Simulation summary

TiF4 adsorbed on Al-terminated γ-TiAl(110) precovered with 8.8 CH3 per nm² (surface cell area 1.37 nm²) was studied in optB88-vdW//rev-vdW-DF2 (remark: the same calculation in rev-vdW-DF2 missed its lab check on clean surfaces; the surface itself rearranges; the layer rearranges into a higher form than its reference, and a lower one may exist; the layer has a lower arrangement that the search missed; the search may have missed a lower arrangement of the layer; may include a further rebuilding of the surface; the layer is metastable), where its surface binding energy of the adsorbate, Eb (negative if bound) equals -1.84 eV and its shift in adsorption energy vs. the clean surface (positive if weaker) equals 0.81 eV.
A C atom (in C2H6Al; bonded to 3 H and Al; one of 2 alike) of the adsorbed product of the step O-H* + AlMe3 → O-AlMe2* + CH4 on dimerized Ge(100) (2×1) fully covered by OH/H pairs, one per dimer, with the OH groups in line along one side of the row (adsorption density 0.78 nm⁻²) was studied in r2SCAN ΔSCF on r2SCAN+rVV10 geometries (remark: not checked against measurements; the product may have lower forms), where its shift in C 1s binding energy from that of C bonded to 3 H and Al in gaseous trimethylaluminum (TMA) equals -1.72 eV, its C 1s core-level shift in the initial-state approximation, referenced to C bonded to 3 H and Al in gaseous Al(CH3)3 equals -0.55 eV and its final-state part of the C 1s binding-energy shift vs. C bonded to 3 H and Al in gas-phase TMA equals -1.17 eV.
One impact of a neutral 25 eV Ar atom on α-cristobalite SiO2(101) with 4.9 Si–H per nm² (θ = 0° from the surface normal, impact parameter b = 0.66 Å (H, height 0.8 Å) and 1.16 Å (Si, depth 0.5 Å), T_slab = 0 K, depth = 0 at the topmost host atom, negative above) was studied in r2SCAN molecular dynamics (remark: one trajectory, not a mean), where its projectile depth d(t = 1.2 fs) equals -3.71 Å, its projectile depth d(t = 7.1 fs) equals -3.06 Å, its projectile depth d(t = 13 fs) equals -2.42 Å, its projectile depth d(t = 19 fs) equals -1.79 Å, its projectile depth d(t = 26.1 fs) equals -1.14 Å and its projectile depth d(t = 33.5 fs) equals -0.52 Å.
Within r2SCAN+rVV10, the etch step *AlF2 + *O + HF(g) + HF(g) → *AlF2-F + *O-H + HF(g) (HF splitting its H-F bond over AlF2 and O, with a second HF as the proton's relay) on amorphous Al2O3 with an areal fluorine density of 7.2 atoms/nm² (site whose aluminum atom initially binds F, F, O and O at 1.65, 1.72, 1.79 and 1.82 Å respectively, in-plane cell area 1.11 nm²) (remark: not checked against measurements; a higher saddle may lie on the way; a lower path may exist; one patch of a glass that a learned potential made; one site of one small amorphous model; the barrier may be largely the molecule's release from another site; the surface is metastable, as it has a lower form) is found to have an energy barrier from the adsorbed reactants to the transition state of 0.96 eV, an ETS (relative to separated reactants) of -1.03 eV and a reverse activation barrier with respect to the adsorbed final state of 0.35 eV.
Within transition-state theory on PBEsol, a single Zn atom adsorbed at a close-packed step of V(110) (remark: the same calculation in r2SCAN+rVV10 missed its lab check on barriers) is found to have an interlayer mass-transport rate per path, hopping mechanism, downward, at 25 °C of 4900 s⁻¹, an interlayer mass-transport rate per path, hopping mechanism, downward, at 100 °C of 270000 s⁻¹, an interlayer mass-transport rate per path, hopping mechanism, downward, at 250 °C of 2.6e+07 s⁻¹ and an interlayer mass-transport rate per path, hopping mechanism, downward, at 400 °C of 3.3e+08 s⁻¹.
substitutional Mg on an Hf site near the amorphous HfO2/amorphous InGaZn4O7 interface (site in the amorphous HfO2 film, 0.7 Å off interface 1, CN = 5 (O)) was studied in TASK (remark: one site in one model; a metastable level in HSE06; involves a charge at which the stack's own anions bond to each other; the same calculation in HSE06 missed its lab check), where its thermodynamic transition level ε(+1/0) relative to the valence band maximum of amorphous InGaZn4O7 equals 0.11 eV and its thermodynamic transition level ε(0/-1) relative to the valence band maximum of amorphous InGaZn4O7 equals 0.75 eV.
An In atom (bonded to 7 O; to 6 O without the defect; 3.15 Å from the defect) at an O vacancy with one H 3.0 Å away (charge +1; as H on metal; the missing O was bonded to 2 In and 2 Ga; the metals nearest to the vacant site are In at 2.2 Å, Ga at 2.4 Å, Ga at 2.4 Å, In at 2.8 Å and Ga at 3.4 Å) in amorphous indium-gallium oxide (1:1 In:Ga) was studied in r2SCAN (remark: not checked against measurements; a learned potential made the glass; without the cell's charged background, about 0.2 eV higher per unit of positive charge; with the core hole its sign may differ), where its In 1s XPS binding energy shift (initial-state approximation) referenced to the mean of all In sites in the defect-free film equals 0.38 eV and its In 1s BE shift (initial state only, same atom, defective minus pristine) equals 0.16 eV.
the decomposition of adsorbed SiCl2F2 to adsorbed SiCl2F and adsorbed F on silicon-terminated HfSi(210) (indexed with b < c < a) was studied in optB88-vdW//rev-vdW-DF2 (remark: not checked against measurements), where its surface reaction energy ΔE, each adsorbate in its own cell equals -1.73 eV.
Within ωB97X-D3(BJ), the product complex for the gas-phase ligand-exchange reaction InF3 + SiH2Cl2 → InHF2 + SiHCl2F (singlet state) is found to have an In–F separation for the bond that undergoes scission in the reaction of 2.37 Å, a MBO of the In–F bond that breaks in the reaction of 0.14, a Si–H separation for the bond that undergoes scission in the reaction of 4.71 Å, a MBO of the Si–H bond that breaks in the reaction of 0.00, an In–H separation for the bond created by the reaction of 1.68 Å and a Mayer bond order for the indium–hydrogen bond established in the course of the reaction of 0.97.
Within r2SCAN on HSE06 geometries, the O_N-B_Si associate in sinoite (disilicon dinitride oxide) (charge -1, spin 1/2, about C1 symmetry, nucleus: N with 1 B at 1.54 Å and 2 Si at 1.69 to 1.71 Å, 1.54 Å from the atom with the most spin) (remark: this charge is never the stable one; in a test radical the isotropic part was over 25% off the all-electron value) is found to have an isotropic part of the nitrogen-14 hyperfine tensor of 55.6 MHz and a ¹⁴N dipolar HFCC A_dip (A∥ = A_iso + 2A_dip) of 2.39 MHz.
Within HSE06, Sc on Hf's site next to a vacancy of O in monoclinic HfO2 (P21/c) (charge +2, spin 1/2, on the O site with 3 Hf at a mean 2.08 Å, about C1 symmetry, nucleus: Hf with 7 O at 2.04 to 2.31 Å, 2.31 Å from the atom with the most spin) (remark: the isotropic part lacks core polarization) is found to have a ¹⁷⁷Hf Fermi contact hyperfine interaction of -15.4 MHz and a dipolar ¹⁷⁷Hf hyperfine coupling constant T (A∥ = a_iso + 2T) of -0.47 MHz.
the gas-phase dissociative electron attachment e⁻ + HfCl3(hmds) → HfCl2(hmds)⁻ + Cl (hmds: bis(trimethylsilyl)amido) was studied in B2GP-PLYP-D3(BJ)//ωB97X-D3(BJ) (remark: not checked against measurements), where its thermodynamic threshold (T = 0 K) equals 4.28 eV.
Within harmonic transition-state theory on rev-vdW-DF2, cyclo[C(CH)CHCHCHCH]* ⟶ CHCHCHCHCCH* on HfN(100) with mixed Hf/N termination (remark: this method missed its lab check on barriers) is found to have a log10 of the forward rate constant in s⁻¹ at 200 °C of -1.0, a log10 of the forward rate constant in s⁻¹ at 300 °C of 1.5, a log10 of the forward rate constant in s⁻¹ at 400 °C of 3.3 and a log10(k_−1/s⁻¹), reverse step, T = 300 °C of 7.1.
Within ωB97M-V/SMD//B3LYP-D4, the Sn-N bond-breaking reaction in wet etching of an oxidized tin nitride surface (modeled as the cluster Sn(OH)3-NHSn(OH)3) by aqueous HF2⁻ (3 additional explicit waters, etchant concentration 1 mol/L, via initial coordination of the entering group to the metal) (remark: this method missed its lab check; includes the metal's uptake of water; the metal may hold too few waters; forms with a further bridge, which can be much lower, were left out) is found to have a ΔG(separated reactants → TS2) for Sn–F bond formation with transfer of H at 25 °C of -101.2 kJ mol⁻¹ and a Gibbs energy of the 2nd intermediate with respect to the infinitely separated reactants at 25 °C (bond retained, new group other than water coordinated to the metal) of -158.2 kJ mol⁻¹.
Within transition-state theory with Eckart tunneling on ωB97M-V//ωB97X-D3(BJ), the gas-phase ligand exchange PtH2(CH3)Cp + AlH3 → PtH3Cp + AlH2(CH3) (remark: not checked against measurements; one step's saddle wasn't found in DFT) is found to have a log10 k_HPL at 100 °C (k in cm³/molecule/s) of -18.6, a log10 k_HPL at 200 °C (k in cm³/molecule/s) of -17.5, a log10 k_HPL at 300 °C (k in cm³/molecule/s) of -16.8 and a log10 k_HPL at 400 °C (k in cm³/molecule/s) of -16.2.
Within r2SCAN on r2SCAN+rVV10 geometries, intact adsorbed aniline on amorphous Ta2O5 with 4.7 OH per nm² (coverage 0.79 per nm²) (remark: one small patch, and a learned potential made the glass; the surface is metastable, as it has a lower form) is found to have a vacuum-level shift upon adsorption (vs. the adsorbate-free surface) of -0.12 eV.
Within harmonic transition-state theory on RPBE//rev-vdW-DF2, (CH3)2NNH2* → CH3N(CH2)NH2* + H* on Mo(110) precovered with 2.7 CH2CHCH2/nm² (surface cell area 1.12 nm²) (remark: any barrier to entering the layer is left out; may be too fast, as any rise to the separated fragments isn't counted) is found to have a log10 of the reactive uptake coefficient at 300 °C, excluding site blocking by the layer of -13.1.
Within r2SCAN+rVV10, Sc/Cl co-doped o-Hf0.5Zr0.5O2 (nonpolar Pbcn, Sc on 6.25% of cation sites, Cl on 3.12% of anion sites) (zero external stress, random alloy modelled by one Hf15Zr15Sc2O62Cl2 SQS) (remark: not checked against measurements) is found to have a theoretical energy gap (counting any defect levels) of 4.89 eV.
Within optB88-vdW//rev-vdW-DF2, O transfer to the surface (WOCl4* → WCl4* + O*) on the Si-terminated (112) slab of tetragonal WSi2 with a preadsorbed W layer of 18.5 atoms nm⁻² (surface cell area 1.24 nm²) (remark: the same calculation in rev-vdW-DF2 missed its lab check on clean surfaces' barriers; an adsorbed state may be short-lived; it may split as it lands; the barrier may be far too high, as the path may not begin at the reactant's lowest pose; the saddle has no imaginary mode on a rigid slab; the layer is metastable; further bonds break past the saddle) is found to have an activation energy from the adsorbed reactant of 0.64 eV.
Within HSE06 on r2SCAN geometries, an In atom (bonded to 6 O at 2.12 to 2.31 Å) in amorphous In2O3 (a-In2O3) (no defects, quench #7) (remark: such values missed their lab check, which had only other elements; a learned potential made the glass) is found to have a C_Q (e²qQ/h) of ¹¹⁵In of 132 MHz.
Within r2SCAN, a Ga atom (bonded to 4 O; 3.52 Å from the defect) at an O vacancy holding one H (charge -1; as H on metal; the missing O was bonded to 1 In and 2 Ga; nearest metals In at 1.5 Å, Ga at 2.1 Å, Ga at 2.1 Å, In at 3.2 Å and Ga at 3.4 Å) in amorphous indium-gallium oxide (2:1 In:Ga) (remark: not checked against measurements; a learned potential made the glass; the structure isn't a minimum in HSE06; it may ionize in a larger cell; metals trap two of the electrons, and in HSE06 such forms are almost never as stable as charge +1; without the cell's charged background, about 0.2 eV higher per unit of positive charge; with the core hole its sign may differ) is found to have a Ga 1s XPS binding energy shift (initial-state approximation) referenced to the mean of all Ga sites in the defect-free film of 0.12 eV and a Ga 1s BE shift (initial state only, same atom, defective minus pristine) of -0.27 eV.
The O_P-Mg_Ga associate in GaP (gallium monophosphide) (charge 0, C3v symmetry, local vibrational mode: the 2nd highest of 2, 2-fold degenerate, in a phonon gap) was studied in PBEsol at r2SCAN's lattice (remark: its lab check passed, but had no case like this; the cell may be too small), where its harmonic wavenumber for a supercell of 64 lattice sites with single-k-point sampling equals 271 cm^-1.
atomic O adsorbed on Ru(10-15) precovered with 8.9 O per nm² (1.35 nm² cell) was studied in optB88-vdW//rev-vdW-DF2 (remark: the same calculation in rev-vdW-DF2 missed its lab check on clean surfaces; the layer rearranges into a higher form than its reference, and a lower one may exist; the search may have missed a lower arrangement of the layer), where its ΔE_form (ref. H2O(g) and H2(g)) equals 0.44 eV.
An O atom (bonded to 2 In and 1 Ga; 2.75 Å from the defect) at an O vacancy with one H 3.5 Å away (charge -1; as H on metal; the missing O was bonded to 2 In and 1 Zn; the metals nearest to the vacant site are In at 1.6 Å, Zn at 1.7 Å, Zn at 1.8 Å, In at 3.6 Å and Zn at 4.0 Å) in amorphous oxide with a metal composition of In:Ga:Zn = 2:1:2 was studied in HSE06 on r2SCAN geometries (remark: such values missed their lab check; a learned potential made the glass; metals trap two of the electrons, and in HSE06 such forms are almost never as stable as charge +1), where its ¹⁷O C_Q equals 6.13 MHz.
an O vacancy with added H near the interface of Al2O3 on Al0.25Ga0.75N(0001) (0.8 Å into the amorphous Al2O3 from interface 1, the Ga face, (0001), of Al0.25Ga0.75N against Al2O3) was studied in HSE06 (remark: one site in one model; the passivant doesn't stay bonded at the defect; a nearby site is lower; a lower state of another sort isn't counted; this method missed its lab check), where its Fermi level position above the Al0.25Ga0.75N VBM where the stable charge state changes between +3 and +1 equals 1.41 eV.
Within RPBE//r2SCAN+rVV10, the reaction HBr(g) → HBr(surface, split or whole) on initially clean rutile GeO2(110) with 8.4 adsorbed HBr molecules per nm² (1.07 nm² surface cell) (remark: not checked against measurements; a rebuilt layer, which a real surface needn't reach; sensitive to the slab's thickness) is found to have a mean energy of reaction for building up this coverage from zero of -0.45 eV and an avg. reaction energy, initial coverage 5.6 nm⁻², final coverage as stated of -0.82 eV.
Within r2SCAN, O on P's site next to O on P's site in zinc-blende InP (F-43m) (charge 0, C2v symmetry, local vibrational mode: the 3rd highest of 5, shared by the defect's O and O) (remark: less sure, as it changed much with one k-point) is found to have a mode kinetic energy fraction on one of the two defect O atoms of 0.47, a fractional contribution to the mode's kinetic energy from the defect's other oxygen atom of 0.38 and an angle between ⟨110⟩ and the displacement of one of the two O atoms in the defect of 0 deg.
the reaction C2H4* → 2 CH2* on Si-terminated PtSi(011) (axes b < a < c) precovered with 15.8 Si per nm² (surface cell area 1.58 nm²) was studied in optB88-vdW//rev-vdW-DF2 (remark: the same calculation in rev-vdW-DF2 missed its lab check on clean surfaces' barriers; the barrier may be too high, as the path starts above the reactants' lowest state; the surface itself rearranges; the search may have missed a lower arrangement of the layer), where its reverse barrier referenced to the products adsorbed separately equals 2.27 eV, its transition-state energy relative to the gas-phase reactant equals 0.56 eV and its transition-state energy relative to that on the clean surface, both referenced to the gas phase equals 0.07 eV.
the reactant-complex minimum on the gas-phase potential energy surface for the silylation PtCl2(CO)2 + Si2Cl6 → Pt(SiCl3)Cl(CO)2 + SiCl4 (singlet state) was studied in r2SCAN-D4//ωB97X-D3(BJ) (remark: not checked against measurements), where its H − H(separated reactants) at 298 K equals -16.8 kJ mol⁻¹.
Within LDA, calcium- and tin-codoped wurtzite AlN, with 25% and 25% of cation sites occupied, respectively (σ = 0, Al24Ca12Sn12N48 SQS (one configuration), homogeneous P reversal, wurtzite → h-BN-like → inverted wurtzite) (remark: the same calculation in r2SCAN+rVV10 missed its lab check; real films switch at far lower fields) is found to have an Ec (intrinsic, max. path slope, forward) of 20.8 MV/cm and an intrinsic coercive field for backward switching, from the steepest slope of the energy path of 18.0 MV/cm.
gaseous SeCl(OtBu) (name: (tert-butoxo)chloroselenium) was studied in CCSD(T)//ωB97X-D3(BJ) (remark: not checked against measurements; the ion is at best metastable), where its adiabatic ionization energy equals 8.43 eV.
Within r2SCAN ΔSCF on HSE06 geometries, a Si atom (bonded to 4 O at 1.62 to 1.67 Å; 5.1 Å from the defect's centre; 0.6 Å into the amorphous SiO2 from the interface) at interstitial H (charge +1; 0.6 Å into the amorphous SiO2 from the interface) in a stack of (001)-oriented monoclinic HfO2 on amorphous SiO2 (remark: atoms' shifts narrowly missed their lab check; one small model of the interface; the frozen core made Si's shifts 12% too large in test molecules) is found to have a Si 2p core-electron binding energy shift (ΔCEBE), zeroed at the interior average of the amorphous SiO2 film without the defect of 0.13 eV.